First-principles data

a-Ga-Zn-O (cation ratio Ga:Zn = 1:1), O atom (neighbours Ga at 1.81 Å (which has 4 O), Zn at 1.92 Å (4 O), Ga at 1.95 Å (5 O)), quenched structure 4, no defects, broadening of 1 eV, energy axis shifted so the ZnO peak matches experiment by LAK with a full core hole on r2SCAN geometries (remark: such values missed their lab check; a learned potential made the glass) -> oxygen K-edge photoabsorption onset (defined by σ reaching 0.25 Mb) 532.54 eV, absorption-weighted mean photon energy ⟨E⟩ at the O K edge from 528 to 548 eV 539.02 eV, X-ray absorption peak energy E_p (O K edge, 1st of 5 peaks) 535.1 eV, absorption peak position E_peak at the O K edge (peak 2 of 5) 536.7 eV, energy of the 3rd of 5 peaks in the O K-edge XAS spectrum 539.2 eV, location of the 4th of 5 maxima in the O K-edge absorption cross-section 544.8 eV
amorphous In-Ga-Zn-O (In:Ga:Zn = 1:4:1), O atom (of a hydroxyl; neighbours Ga at 2.08 Å (which has 5 O), In at 2.18 Å (5 O), In at 2.38 Å (6 O); H at 0.989 Å; 0.99 Å from the defect) at interstitial H (charge +1; as a hydroxyl; nearest metals Ga at 2.4 Å, Zn at 2.5 Å, In at 2.6 Å, In at 2.8 Å and Zn at 3.4 Å), convolved with a 1 eV broadening function, energies calibrated on the observed peak of ZnO by r2SCAN with half a core hole (remark: such values missed their lab check; a learned potential made the glass) -> oxygen K-edge photoabsorption onset (defined by σ reaching 0.25 Mb) 533.67 eV, absorption-weighted mean photon energy ⟨E⟩ at the O K edge from 528 to 548 eV 540.00 eV, E_peak of the O K-edge absorption (single peak) 540.2 eV
amorphous In-Ga oxide (In:Ga = 1:2), O atom (neighbours Ga at 1.83 Å (which has 4 O), In at 2.06 Å (5 O), In at 2.15 Å (5 O)), defect-free, quenched sample 5, 1 eV broadening, energy scale calibrated to ZnO's measured peak by r2SCAN with a full core hole (remark: such values missed their lab check; a learned potential made the glass) -> oxygen K-edge photoabsorption onset (defined by σ reaching 0.25 Mb) 532.03 eV, absorption-weighted mean photon energy ⟨E⟩ at the O K edge from 528 to 548 eV 538.60 eV, X-ray absorption peak energy E_p (O K edge, 1st of 4 peaks) 533.4 eV, absorption peak position E_peak at the O K edge (peak 2 of 4) 536.6 eV, energy of the 3rd of 4 peaks in the O K-edge XAS spectrum 539.9 eV, location of the 4th of 4 maxima in the O K-edge absorption cross-section 544.5 eV
amorphous InGaZnO4 cooled from the melt at 270 K/ps, O atom (neighbours Ga at 1.95 Å (which has 5 O), Zn at 2.02 Å (5 O), Zn at 2.04 Å (4 O), In at 2.25 Å (5 O)), quenched structure 5, no defects, broadening of 1 eV, energy axis shifted so the ZnO peak matches experiment by LAK with a full core hole on r2SCAN geometries (remark: such values missed their lab check; a learned potential made the glass) -> oxygen K-edge photoabsorption onset (defined by σ reaching 0.25 Mb) 531.79 eV, absorption-weighted mean photon energy ⟨E⟩ at the O K edge from 528 to 548 eV 538.69 eV, X-ray absorption peak energy E_p (O K edge, 1st of 3 peaks) 533.6 eV, absorption peak position E_peak at the O K edge (peak 2 of 3) 538.4 eV, energy of the 3rd of 3 peaks in the O K-edge XAS spectrum 541.8 eV
a-In-Ga-O (cation ratio In:Ga = 1:5), O atom (neighbours Ga at 1.82 Å (which has 4 O), Ga at 1.87 Å (5 O), Ga at 2.01 Å (5 O)), quenched structure 2, no defects, broadening of 1 eV, energy axis shifted so the ZnO peak matches experiment by r2SCAN with half a core hole (remark: such values missed their lab check; a learned potential made the glass) -> oxygen K-edge photoabsorption onset (defined by σ reaching 0.25 Mb) 532.94 eV, absorption-weighted mean photon energy ⟨E⟩ at the O K edge from 528 to 548 eV 539.45 eV, X-ray absorption peak energy E_p (O K edge, 1st of 3 peaks) 535.8 eV, absorption peak position E_peak at the O K edge (peak 2 of 3) 539.9 eV, energy of the 3rd of 3 peaks in the O K-edge XAS spectrum 544.0 eV
amorphous Ga-Zn oxide (Ga:Zn = 2:1), O atom (neighbours Ga at 1.86 Å (which has 5 O), Ga at 1.90 Å (5 O), Zn at 2.00 Å (5 O)), defect-free, quenched sample 1, 1 eV broadening, energy scale calibrated to ZnO's measured peak by r2SCAN with half a core hole (remark: such values missed their lab check; a learned potential made the glass) -> oxygen K-edge photoabsorption onset (defined by σ reaching 0.25 Mb) 532.41 eV, absorption-weighted mean photon energy ⟨E⟩ at the O K edge from 528 to 548 eV 539.09 eV, X-ray absorption peak energy E_p (O K edge, 1st of 2 peaks) 534.6 eV, absorption peak position E_peak at the O K edge (peak 2 of 2) 538.5 eV
a-In-Ga-O (cation ratio In:Ga = 2:1), O atom (neighbours Ga at 1.86 Å (which has 4 O), In at 2.10 Å (5 O), In at 2.14 Å (6 O)), quenched structure 8, no defects, broadening of 1 eV, energy axis shifted so the ZnO peak matches experiment by r2SCAN with a full core hole (remark: such values missed their lab check; a learned potential made the glass) -> oxygen K-edge photoabsorption onset (defined by σ reaching 0.25 Mb) 531.96 eV, absorption-weighted mean photon energy ⟨E⟩ at the O K edge from 528 to 548 eV 538.34 eV, X-ray absorption peak energy E_p (O K edge, 1st of 3 peaks) 534.1 eV, absorption peak position E_peak at the O K edge (peak 2 of 3) 538.4 eV, energy of the 3rd of 3 peaks in the O K-edge XAS spectrum 546.3 eV
a-Ga-Zn-O (cation ratio Ga:Zn = 1:5), O atom (neighbours Zn at 1.93 Å (which has 4 O), Zn at 1.97 Å (4 O), Zn at 1.99 Å (4 O), Zn at 2.02 Å (5 O)), sample from quench run 7, no defects, structurally rearranged to lower energy, line broadening of 1 eV, absolute energy scale set by the measured peak of ZnO by r2SCAN with half a core hole (remark: such values missed their lab check; a learned potential made the glass) -> oxygen K-edge photoabsorption onset (defined by σ reaching 0.25 Mb) 531.92 eV, absorption-weighted mean photon energy ⟨E⟩ at the O K edge from 528 to 548 eV 538.89 eV, X-ray absorption peak energy E_p (O K edge, 1st of 4 peaks) 536.2 eV, absorption peak position E_peak at the O K edge (peak 2 of 4) 537.9 eV, energy of the 3rd of 4 peaks in the O K-edge XAS spectrum 542.4 eV, location of the 4th of 4 maxima in the O K-edge absorption cross-section 545.5 eV
amorphous In-Ga-Zn-O (In:Ga:Zn = 2:1:3), O atom (neighbours Ga at 1.82 Å (which has 4 O), Zn at 1.99 Å (4 O), Zn at 2.04 Å (5 O), Zn at 2.23 Å (5 O)), quenched structure 5, no defects, broadening of 1 eV, energy axis shifted so the ZnO peak matches experiment by LAK with a full core hole on r2SCAN geometries (remark: such values missed their lab check; a learned potential made the glass) -> oxygen K-edge photoabsorption onset (defined by σ reaching 0.25 Mb) 532.42 eV, absorption-weighted mean photon energy ⟨E⟩ at the O K edge from 528 to 548 eV 538.39 eV, X-ray absorption peak energy E_p (O K edge, 1st of 3 peaks) 534.9 eV, absorption peak position E_peak at the O K edge (peak 2 of 3) 537.1 eV, energy of the 3rd of 3 peaks in the O K-edge XAS spectrum 544.8 eV
a-Ga-Zn-O (cation ratio Ga:Zn = 5:1), O atom (neighbours Ga at 1.82 Å (which has 4 O), Ga at 1.94 Å (5 O), Zn at 2.26 Å (6 O)), quenched structure 5, no defects, broadening of 1 eV, energy axis shifted so the ZnO peak matches experiment by r2SCAN with a full core hole (remark: such values missed their lab check; a learned potential made the glass) -> oxygen K-edge photoabsorption onset (defined by σ reaching 0.25 Mb) 531.58 eV, absorption-weighted mean photon energy ⟨E⟩ at the O K edge from 528 to 548 eV 538.83 eV, X-ray absorption peak energy E_p (O K edge, 1st of 3 peaks) 532.9 eV, absorption peak position E_peak at the O K edge (peak 2 of 3) 538.8 eV, energy of the 3rd of 3 peaks in the O K-edge XAS spectrum 540.7 eV
a-In-Zn-O (cation ratio In:Zn = 1:2), O atom (neighbours In at 2.05 Å (which has 4 O), In at 2.15 Å (5 O), In at 2.27 Å (5 O); 2.35 Å from the defect) at an O vacancy (charge +2; the missing O was bonded to 2 In and 2 Zn; nearest metals Zn at 2.2 Å, In at 2.5 Å, Zn at 2.6 Å, In at 2.6 Å and Zn at 3.3 Å), convolved with a 1 eV broadening function, energies calibrated on the observed peak of ZnO by r2SCAN with a full core hole (remark: such values missed their lab check; a learned potential made the glass) -> oxygen K-edge photoabsorption onset (defined by σ reaching 0.25 Mb) 530.86 eV, absorption-weighted mean photon energy ⟨E⟩ at the O K edge from 528 to 548 eV 537.67 eV, X-ray absorption peak energy E_p (O K edge, 1st of 4 peaks) 532.4 eV, absorption peak position E_peak at the O K edge (peak 2 of 4) 535.2 eV, energy of the 3rd of 4 peaks in the O K-edge XAS spectrum 539.2 eV, location of the 4th of 4 maxima in the O K-edge absorption cross-section 544.2 eV
amorphous In-Ga-Zn oxide (In:Ga:Zn = 3:2:1), O atom (neighbours Ga at 2.09 Å (which has 5 O), In at 2.12 Å (5 O), In at 2.13 Å (6 O), In at 2.24 Å (6 O)), defect-free, quenched sample 4, 1 eV broadening, energy scale calibrated to ZnO's measured peak by LAK with a full core hole on r2SCAN geometries (remark: such values missed their lab check; a learned potential made the glass) -> oxygen K-edge photoabsorption onset (defined by σ reaching 0.25 Mb) 531.78 eV, absorption-weighted mean photon energy ⟨E⟩ at the O K edge from 528 to 548 eV 538.44 eV, X-ray absorption peak energy E_p (O K edge, 1st of 2 peaks) 533.5 eV, absorption peak position E_peak at the O K edge (peak 2 of 2) 539.5 eV